Simulation summary

| Formula | Space group | System | Theory | Remark | Result |
|---|---|---|---|---|---|
| MgCdZn$_2$S$_4$ | Cm, monoclinic | +2.4% biaxial strain in the (001) plane, other dimensions held | PET-OMat-S (machine-learned potential) | - | strain energy E$_s$ 10.34 meV per atom; half-trace of the in-plane stress tensor (compression negative) 2.943 GPa |
| ScGaAl2N4 | P3m1 | -0.5% uniaxial strain along [0001] | DFT-LDA | - | strain energy E$_s$ 0.241 meV per atom; uniaxial normal stress (compression negative) -1.224 GPa |
| La$_3$Ga$_2$ | I4/mmm, tetragonal | +3% biaxial strain in the (001) plane | WC | doubtful | strain energy E$_s$ 7.451 meV per atom |
| fluorite-type platinum dialuminide | Fm$\bar{3}$m, cubic | +1.12% shear strain between [001] and [110] | PET-MAD-S 1.6 (machine-learned potential) | - | strain energy E$_s$ 0.321 meV per atom; τ 0.457 GPa |
| Ag2CdGeSeTe3 | Cm | +2% uniaxial strain along [100], other dimensions held | Hartree-Fock | - | strain energy E$_s$ 2.369 meV per atom; uniaxial normal stress (compression negative) 1.059 GPa |
| B5PAsSb3 | R3m | +1.5% biaxial strain in the (10-10) plane | r2SCAN meta-GGA | - | strain energy E$_s$ 6.490 meV per atom; half-trace of the in-plane stress tensor (compression negative) 4.238 GPa |
| Be$_3$ZnSeTe$_3$ | Pm, monoclinic | -1% biaxial strain in the (100) plane | GFN1-xTB (tight binding) | - | strain energy E$_s$ 2.495 meV per atom; half-trace of the in-plane stress tensor (compression negative) -1.823 GPa |
| Mg2SeTe | P3m1 | +4.5% shear strain between [0001] and [1-100] | DFT (PBEsol) | - | strain energy E$_s$ 2.062 meV per atom; τ 0.491 GPa |